First-principles data

According to optB88-vdW//rev-vdW-DF2, scission of surface-bound CH$_3$C(C)CHC(CH$_3$)CO into surface-bound CH$_3$C(C)CHCCH$_3$ and CO on Ru(0001) (remark: not checked against measurements) has an energy change of the surface reaction, each species adsorbed on its own of -0.22 eV. At the optB88-vdW//rev-vdW-DF2 level, scission of surface-bound Mo(CH$_2$CHCH$_2$)(CH$_2$CHCH) into surface-bound Mo(CH$_2$CHCH$_2$) and CH$_2$CHCH on Mo(110) (remark: this method puts whole depositions too far uphill) shows an energy change of the surface reaction, each species adsorbed on its own of -0.02 eV.